Simulation summary

cesium mercury platinum fluoride Cs₂HgPtF₆ [Fm3̄m, cubic] / r2SCAN / magnetization M: 0.00 Bohr magnetons per atom